Calculated properties

We ran one-shot HSE06 on r2SCAN+rVV10 orbitals and geometries on an M-phase (P21/c) HfO<sub>2</sub> (-111) film with 6 layers of metal ions and vacuum on both sides (2 H<sub>2</sub>O adsorbed on each surface per 44 Å² cell) (remark: not checked against measurements; sensitive to the arrangement of H; the k-mesh can miss a band edge) and found that its electron affinity from the bulk CBM, averaged over both surfaces is 1.49 eV.

We ran transition-state theory on HSE06-D3(BJ)//r2SCAN+rVV10 with a CCSD(T) cluster correction on the etch step (*O)3SiF + HF(g) + H2O(g) → (*O)2SiF2 + *OH + H2O(g) (HF breaking the Si-O back bond, with H2O as the proton's relay) on α-cristobalite SiO2(101) with 4.9 NH2 per nm² (1.63 nm² cell) (remark: r2SCAN+rVV10 missed its lab check on barriers; a proton is already shared or passed in the adsorbed state; other bonds change too; the surface is metastable, as it has a lower form) and found that its log10(k/s⁻¹) for barrier crossing from the adsorbed state at 25 °C is -11.2, its log10(k/s⁻¹) for barrier crossing from the adsorbed state at 250 °C is -1.1 and its log10(k/s⁻¹) for barrier crossing from the adsorbed state at 600 °C is 4.3.

When the reaction Sn* + 4 F* + 4 Zn(C2H5)2(g) → Sn vacancy + Sn(C2H5)4(g) + 4 ZnF(C2H5)(g) at a top Sn atom (originally bonded to 5 O and 1 F) on fluorinated rutile SnO<sub>2</sub>(110) slab with 9.3 surface F per nm² (1.29 nm² surface cell) is calculated with RPBE//r2SCAN+rVV10 (remark: r2SCAN+rVV10 missed its lab check on which materials etch; sensitive to the slab's thickness), the overall reaction energy per atom removed is 1.10 eV.

We ran r2SCAN ΔSCF on HSE06 geometries on a Si atom (bonded to 4 Si at 2.31 to 2.36 Å; 2.4 Å from the defect's centre; 4.8 Å into the Si from the interface) at a Si vacancy (charge +1; spin moment 1 μB; 3.4 Å into the Si from the interface) in a stack of SiO<sub>2</sub> on (001) silicon (model 3) (remark: atoms' shifts narrowly missed their lab check; one small model of the interface; the mean of any spin-split line; atoms move off their sites; the defect has rebonded away from its first site; the frozen core made Si's shifts 12% too large in test molecules) and found that its ΔE<sub>B</sub>(Si 2p) relative to the same atom in the defect-free system is 0.23 eV.

We ran r²SCAN on La on Ca's site in CaF2 (space group Fm-3m) (net spin 1 μB at charge 0 and 0 μB at charge -1, in a metastable form at charge 0) (remark: such energies were too low in their lab check) and found that its vertical photoionization energy for electron emission from charge state -1 is 1.93 eV and its vertical optical emission energy, defect to valence band, charge -1 before capture is 6.10 eV.

When the Pt impurity on the (111) surface of Cu (space group Fm-3m) (unreconstructed vicinal (332), close-packed B-type steps (triangular microfacet), terrace width 11.7 Å, one Pt per 7.6 Å of step length, Pt adatom at an hcp terrace site) is calculated with GGA-PBEsol, the height h above the ideal (unrelaxed) terrace is 1.82 Å and the shortest Pt-Cu interatomic distance is 2.40 Å.

When polar Pca2₁ HfO<sub>2</sub> with cation-site fractions of 6.25% Sr and 12.5% Ta (zero external stress, random alloy modelled by one Hf<sub>26</sub>Ta<sub>4</sub>Sr<sub>2</sub>O<sub>64</sub> SQS) is calculated with r2SCAN+rVV10 (remark: not checked against measurements), the theoretical E<sub>gap</sub> (counting any defect levels) is 4.07 eV.

When Cl on O's site in amorphous In-Ga-Zn oxide (In:Ga:Zn = 10:1:1) (at an O site originally bonded to Ga at 1.86 Å, Ga at 1.87 Å, Zn at 1.97 Å) is calculated with r²SCAN (remark: a learned potential made the glass; not checked against measurements; one site in one model), the Fermi level, counted upwards from the conduction band minimum, at which the ion takes two electrons and parts into a neutral O vacancy and a distant ion (charge +1) is 1.47 eV.

We ran HSE on the Sc<sub>Zr</sub>–Ta<sub>Zr</sub> center in baddeleyite (ZrO<sub>2</sub>) (charge +1, spin 1/2, about C1 symmetry, nucleus: O with 3 Zr at 2.06 to 2.16 Å, 2.75 Å from the atom with the most spin) and found that its local p-channel spin population (PAW-sphere projection) is 0.031 electrons.

When Ge at the coincidence interface of Cu(111) with O-terminated α-quartz SiO2(0001) (most stable site, one solute atom per 0.66 nm², matched at 4:1 surface cells, rotated by 0°, SiO2 strained by 2.8% and 2.8%) is calculated with r²SCAN (remark: an idealized interface, with no sites tried inside the SiO2), the smallest Ge-O spacing around the Ge solute is 1.77 Å, the smallest Ge-Cu spacing around the Ge solute is 2.25 Å, the net Bader charge of the Ge solute is 1.29 e and the Ge solute Voronoi volume is 12.7 Å³.

When a Hf atom (bonded to 1 H at 1.90 Å and 6 O at 1.98 to 2.50 Å; bonded to the added H; 3.5 Å into the amorphous HfO2 from the interface) at interstitial H (charge -1; 2.9 Å into the amorphous HfO2 from the interface) in a stack of amorphous SiO<sub>2</sub> with an amorphous HfO<sub>2</sub> overlayer is calculated with HSE06 ΔSCF (remark: atoms' shifts narrowly missed their lab check; one small model of the interface; includes a wider rearrangement of the stack; the frozen core made Hf's shifts 21% too large in test molecules), the ΔBE(Hf 4f) vs. the interior mean of defect-free amorphous HfO<sub>2</sub> is -0.49 eV.

When the elementary step cyclo[C(CH<sub>3</sub>)(SiCl<sub>3</sub>)CHCHCHCH]* → cyclo[C(CH<sub>3</sub>)(SiCl<sub>2</sub>)CHCHCHCH]* + Cl* on Si-terminated HfSi (210), axes b < c < a is calculated with harmonic transition-state theory on r2SCAN+rVV10//rev-vdW-DF2 (remark: the same calculation in rev-vdW-DF2 missed its lab check on barriers), the lg(k<sub>fwd</sub>/s⁻¹) at 200 °C is 2.9, the lg(k<sub>fwd</sub>/s⁻¹) at 300 °C is 4.7, the lg(k<sub>fwd</sub>/s⁻¹) at 400 °C is 5.9, the log10 k<sub>b</sub> (s⁻¹ per site, unit coverages) at 300 °C is -12.7 and the log₁₀ of the surface reaction probability per collision from the gas phase at 300 °C is -3.2.

When the Be<sub>Al</sub>–Ti<sub>Al</sub> center in wurtzite AlN (charge +1, spin 1/2, about Cs symmetry, nucleus: Ti with 4 N at 1.91 Å, part of the defect, 5.0 Å from the atom with the most spin) is calculated with DD-PBE0 on HSE06 geometries (remark: not checked against measurements), the ⁴⁷Ti quadrupolar coupling constant is 12.4 MHz.

We ran PBEsol on HSE06 geometries on the Ge<sub>Al</sub>–La<sub>Al</sub> center in alpha-Al<sub>2</sub>O<sub>3</sub> (charge +2, spin 1/2, about C1 symmetry, nucleus: Al with 6 O at 1.78 to 2.03 Å, 1.99 Å from the atom with the most spin) and found that its ²⁷Al C<sub>Q</sub> is -5.31 MHz and its N↑ − N↓ in the atom's Voronoi cell is -0.005 electrons.

We ran r2SCAN molecular dynamics on one impact of a neutral 25 eV F atom on Si(100)-2×1 fully covered by Br-Si-Si-Br dimers (along the normal, straight-in line passing 0.93 Å from Br (z = +2.1 Å) and 0.70 Å from Si (z = 0), z from the top, slab at 0 K, depth convention positive below the host's highest atom) (remark: one trajectory, not a mean) and found that its lattice kinetic energy of the slab at time 0.6 fs is 0.00 eV, its lattice kinetic energy of the slab at time 4.5 fs is 0.00 eV, its lattice kinetic energy of the slab at time 8.4 fs is 0.00 eV, its lattice kinetic energy of the slab at time 12.3 fs is 0.01 eV, its lattice kinetic energy of the slab at time 16.6 fs is 0.88 eV and its lattice kinetic energy of the slab at time 21.6 fs is 4.55 eV.

We ran r²SCAN on Cr at the (11-23)[1-100] symmetric tilt grain boundary in hcp Ru (substituting on the most compressed Ru site, one solute atom per 0.83 nm²) (remark: this method missed its lab check) and found that its energy change on moving the solute from a substitutional site in bulk Ru to the segregation site is -0.08 eV.

When a CdCl<sub>2</sub> layer stacked antiparallel on GaSe and sliding from the AbbA BaC to the AbbA CbA configuration (atomic planes listed from the bottom, A/B/C for anions, layers strained to share one in-plane unit cell) is calculated with LDA (remark: not checked against measurements), the peak interlayer shear stress (out of AbbA BaC stacking) is 244 MPa.

We ran r²SCAN on interstitial H in a non-crystalline In-Sn-Zn mixed oxide (In:Sn:Zn = 1:1:1 by moles of metal) (charge state -1, H forms a hydroxyl on an O with one Zn (1.99 Å) and two In neighbours (2.25, 2.38 Å), nearest other O 1.91 Å from H) (remark: a learned potential made the glass; this method's wavenumbers just missed their lab check) and found that its ν_O-H (harmonic) is 3397 cm-1, its r(O–H) is 0.982 Å and its Bader charge of H is 0.60 e.

When a periodically ordered alloy containing 1 Ru_W per 16 W lattice sites in W (space group Im-3m) (W<sub>15</sub>Ru cell in Pm-3m, no net charge, uniaxial-stress tension in [100], other stress components zero) is calculated with RPBE, the true stress at 1% tensile strain is 3.50 GPa, the true stress at 2.5% tensile strain is 8.25 GPa, the true stress at 5% tensile strain is 14.9 GPa, the true stress at 7.5% tensile strain is 20.0 GPa, the true stress at 10% tensile strain is 23.0 GPa and the true stress at 12.5% tensile strain is 23.8 GPa.

When the B<sub>i</sub> defect in Bi<sub>3</sub>SbTe<sub>6</sub> (space group R-3m) (atomically ordered alloy) is calculated with DD-RSH-CAM (remark: a lower state may be missing; spin-orbit coupling matters here, and is left out; a charge may not be stable; this method missed its lab check), the transition level ε(3+/+) measured from the VBM is 0.26 eV and the transition level ε(3+/+) measured down from the CBM is 0.30 eV.

We ran r2SCAN with a full core hole on an O atom (neighbours Zn at 1.88 Å (which has 4 O), Zn at 1.90 Å (4 O), Ga at 1.98 Å (5 O)) in amorphous GaZnO_x (Ga/Zn = 1/5) (undefected host, quenched structure no. 6, broadening width 1 eV, energies corrected to reproduce the experimental peak in ZnO) (remark: not checked against measurements; a learned potential made the glass) and found that its O K-edge XANES peak height (absolute cross section, peak 1 of 4) is 0.81 Mb, its maximum cross-section σ<sub>max</sub> of O K-edge absorption peak 2 of 4 is 1.02 Mb, its oxygen K-edge X-ray absorption cross section at peak 3 of 4 is 0.38 Mb and its cross section at the 4th of 4 maxima in the O K-edge XANES is 0.39 Mb.

When an M-phase (P21/c) Hf<sub>0.5</sub>Zr<sub>0.5</sub>O<sub>2</sub> (001) film with 6 layers of metal ions and vacuum on both sides (Hf and Zr planes in alternation, 2×1 cell, bare slab, 2 Sc substituted for Hf and 1 O vacancy per 53 Å² cell, dopants in the surface cation layer of the pre-doping lower-vacuum-level face) is calculated with r2SCAN+rVV10 (remark: not checked against measurements; the k-mesh can miss a band edge), the IE on the side of the slab with the higher vacuum level before doping is 8.11 eV, the IE on the side of the slab with the lower vacuum level before doping is 7.40 eV, the χ at the face whose vacuum level was higher before doping is 3.75 eV, the χ, face with the lower vacuum level pre-doping is 3.04 eV and the theoretical E<sub>gap</sub> (counting any surface states) is 4.36 eV.

When wurtzite AlN with Mg on 8.33% of the cation sites and Zr on 8.33% of the cation sites ((0001) film at +1% biaxial strain, one quasi-random Al40Mg4Zr4N48 cell, uniform polarization reversal through the layered hexagonal structure) is calculated with r2SCAN+rVV10, the V<sub>TS</sub> per cation is 19.74 Å³, the c/a ratio in the transition-state geometry is 1.384 and the theoretical E<sub>gap</sub> (at the transition state) is 1.99 eV.

We ran optB88-vdW//rev-vdW-DF2 on the reaction RhCp(CO)2* + O* → Rh(cyclo[CCHCHCHCH])(CO)2* + OH* on Rh(211) precovered with 7.9 O per nm² (surface cell area 1.78 nm²) (remark: the same calculation in rev-vdW-DF2 missed its lab check on clean surfaces' barriers; the layer rearranges into a higher form than its reference, and a lower one may exist; an adsorbate's ring lies on the surface, and has nearly left its metal; the barrier may be too high, as the path starts above the reactants' lowest state) and found that its E<sub>TS</sub> − E<sub>IS</sub>, with the reactants adsorbed separately as the initial state is 1.69 eV.